Computed values

We ran r²SCAN on zirconium niobium carbide (Zr3NbC4) (R-3m) and found that its N(EF) divided by the mean N(E) on the fuller side is 0.914 and its avg. density of states g(E) (fuller side) is 0.28 per eV per atom.